{"compound": "B1 InN(001) surface", "system": "9.4 Å film", "method": "GGA-PBEsol", "mean density of states in a window of roughly ±0.2 eV centred on E_F [states/eV per atom]": 0.092}
{"compound": "Pt2SSe3", "space_group": "Cm", "method": "rev-vdW-DF2", "mean density of states in a window of roughly ±0.2 eV centred on E_F [states/eV per atom]": 0.220}
{"compound": "Ti3Pd5", "space_group": "P4/mmm", "system": "(110) surface, 7.0 Å film", "method": "GGA-PBE", "mean density of states in a window of roughly ±0.2 eV centred on E_F [states/eV per atom]": 0.902}
{"compound": "ThSi2-type BaGe2(110) surface", "system": "6.7 Å film", "method": "BLYP", "mean density of states in a window of roughly ±0.2 eV centred on E_F [states/eV per atom]": 0.289}
{"compound": "Ti4Al2CN(10-10) surface", "space_group": "P-3m1", "system": "10.4 Å film", "method": "GGA-PBE", "mean density of states in a window of roughly ±0.2 eV centred on E_F [states/eV per atom]": 0.708}
{"compound": "HfTiSe2Te2", "space_group": "P2/m", "method": "DFT-LDA", "remark": "doubtful: the k-mesh, or the interpolation on it, may be too coarse", "mean density of states in a window of roughly ±0.2 eV centred on E_F [states/eV per atom]": 0.343}
{"compound": "LaCo2Ge2", "space_group": "I4/mmm", "method": "r²SCAN", "mean density of states in a window of roughly ±0.2 eV centred on E_F [states/eV per atom]": 0.734}
{"compound": "B27 TiSi(010) surface", "system": "7.2 Å film", "method": "GGA-PBE", "mean density of states in a window of roughly ±0.2 eV centred on E_F [states/eV per atom]": 0.691}
{"compound": "BaSi2(11-20) surface", "space_group": "P6/mmm", "system": "16.4 Å film", "method": "GGA-PBE", "remark": "doubtful", "mean density of states in a window of roughly ±0.2 eV centred on E_F [states/eV per atom]": 0.406}
{"compound": "RuCoNiCu(100) surface", "space_group": "I-4m2", "system": "5.3 Å film", "method": "GGA-PBE", "mean density of states in a window of roughly ±0.2 eV centred on E_F [states/eV per atom]": 1.809}
{"compound": "W(311) surface", "system": "6.7 Å film", "method": "revPBE", "mean density of states in a window of roughly ±0.2 eV centred on E_F [states/eV per atom]": 0.908}
{"compound": "SbAs", "space_group": "R3m", "method": "GGA-PBE", "remark": "doubtful", "mean density of states in a window of roughly ±0.2 eV centred on E_F [states/eV per atom]": 0.073}
{"compound": "CsCl-type LiPd(110) surface", "system": "8.3 Å film", "method": "GGA-PBEsol", "mean density of states in a window of roughly ±0.2 eV centred on E_F [states/eV per atom]": 0.377}
{"compound": "MoAg", "space_group": "P21/m", "system": "(010) surface, 12.3 Å film", "method": "GGA-PBE", "mean density of states in a window of roughly ±0.2 eV centred on E_F [states/eV per atom]": 0.712}
{"compound": "Sr", "system": "(10-10) film, about 11 Å thick", "method": "GGA-PBEsol", "remark": "doubtful: the average over energy may be far from the value at the Fermi level itself, and can even change the other way", "mean density of states in a window of roughly ±0.2 eV centred on E_F [states/eV per atom]": 1.508}
{"compound": "D019 YAl3(0001) surface", "space_group": "P63/mmc", "system": "4.6 Å film", "method": "r²SCAN", "mean density of states in a window of roughly ±0.2 eV centred on E_F [states/eV per atom]": 0.337}
{"compound": "CoNiSi2", "system": "(110)-cut slab, about 9 Å thick ({110} on the underlying tetragonal axes), with Cu for the outermost Co", "method": "GGA-PBE", "mean density of states in a window of roughly ±0.2 eV centred on E_F [states/eV per atom]": 0.301}
{"compound": "HfTiVN3", "space_group": "P3m1", "system": "(11-20) surface, 6.1 Å film", "method": "r2SCAN+rVV10", "remark": "doubtful", "mean density of states in a window of roughly ±0.2 eV centred on E_F [states/eV per atom]": 0.489}
{"compound": "ZnSiBi2(11-20) surface", "space_group": "R3m", "system": "9.0 Å film", "method": "GGA-PBE", "remark": "doubtful", "mean density of states in a window of roughly ±0.2 eV centred on E_F [states/eV per atom]": 0.207}
{"compound": "TaSSe", "space_group": "P21/m", "system": "sheet, 3 layers", "method": "rev-vdW-DF2", "mean density of states in a window of roughly ±0.2 eV centred on E_F [states/eV per atom]": 0.480}
{"compound": "HfTe2", "space_group": "P-3m1", "method": "revPBE", "mean density of states in a window of roughly ±0.2 eV centred on E_F [states/eV per atom]": 0.291, "average Fermi velocity [10⁵ m/s]": 5.017}
{"compound": "Sn3Bi2", "space_group": "P-3m1", "system": "(0001) surface, 7.0 Å film", "method": "r2SCAN+SOC", "remark": "doubtful: the k-mesh, or the interpolation on it, may be too coarse", "mean density of states in a window of roughly ±0.2 eV centred on E_F [states/eV per atom]": 0.595}
{"compound": "VO2(R)", "system": "(100) slab, 4.6 Å film", "method": "GGA-PBE", "mean density of states in a window of roughly ±0.2 eV centred on E_F [states/eV per atom]": 0.410, "DOS spin polarization near E_F [%]": 99.51, "maximum atom-resolved spin moment [Bohr magnetons]": 1.039}
{"compound": "body-centered cubic Ta(110) surface", "system": "11.6 Å film", "method": "r²SCAN", "mean density of states in a window of roughly ±0.2 eV centred on E_F [states/eV per atom]": 1.254}
{"compound": "CuSe2(110) surface", "space_group": "Pnnm", "system": "7.9 Å film", "method": "LDA (VWN)", "mean density of states in a window of roughly ±0.2 eV centred on E_F [states/eV per atom]": 0.533}
{"compound": "TiMoN2(11-20) surface", "space_group": "P-6m2", "system": "8.6 Å film", "method": "DFT-LDA", "mean density of states in a window of roughly ±0.2 eV centred on E_F [states/eV per atom]": 0.531}
{"compound": "VB", "system": "(110)-cut slab, about 8 Å thick, with Ta for the outermost V", "method": "WC", "mean density of states in a window of roughly ±0.2 eV centred on E_F [states/eV per atom]": 0.608}
{"compound": "Co3Pd2", "system": "(001)-cut slab, about 8 Å thick ({210} on the underlying cubic axes), with Cu for the outermost Pd", "method": "GGA-PBEsol", "mean density of states in a window of roughly ±0.2 eV centred on E_F [states/eV per atom]": 1.144, "DOS spin polarization near E_F [%]": -70.94, "maximum atom-resolved spin moment [Bohr magnetons]": 1.834}
{"compound": "Ta2VSi6", "space_group": "C222", "method": "vdW-DF", "mean density of states in a window of roughly ±0.2 eV centred on E_F [states/eV per atom]": 0.394}
{"compound": "CdNiSe2(11-20) surface", "space_group": "R3m", "system": "8.2 Å film", "method": "r²SCAN", "mean density of states in a window of roughly ±0.2 eV centred on E_F [states/eV per atom]": 0.289, "DOS spin polarization near E_F [%]": 45.41, "maximum atom-resolved spin moment [Bohr magnetons]": 0.947}
{"compound": "fcc Co(111) surface", "system": "4.0 Å film", "method": "GGA-PBE", "mean density of states in a window of roughly ±0.2 eV centred on E_F [states/eV per atom]": 0.748, "DOS spin polarization near E_F [%]": -56.86, "maximum atom-resolved spin moment [Bohr magnetons]": 1.736}
{"compound": "B4N2PAs(11-20) surface", "space_group": "P3m1", "system": "4.4 Å film", "method": "DFT-LDA", "mean density of states in a window of roughly ±0.2 eV centred on E_F [states/eV per atom]": 0.111}